Computed values

At the RPBE level, the (0001) surface of Pu2Ir3Ga (space group R-3m) shows an adsorption energy of H by RPBE of -0.326 eV. At the RPBE level, NaAu₉Zn₃(001) surface (space group C2/m) shows an adsorption energy of H by RPBE of 0.34 eV.